compound  system  theory  remark  per-atom energy with the bulk metal as zero [eV]  ΔE of fission into supported clusters of size 4 and 2 [eV]  ΔE of fission into supported clusters of size 3 and 3 [eV]
Nb_6 supported on CH3-passivated Si(111), every top-layer Si atom capped by a single CH3  lowest form found, unreacted with the surface  rev-vdW-DF2  the same calculation in r2SCAN+rVV10 missed its lab check; may include a change of the surface itself; rests on an intact structure that is metastable against reacting with the surface  2.79  5.62  6.28